Crystal  Symmetry  Case  Theory  Calculated min. direct gap [eV]
InAlSb2  P-4m2  +1% uniaxial strain along [100], other dimensions held  PBE0  1.833
TiGeO4  No. 65  -  HSE03  2.530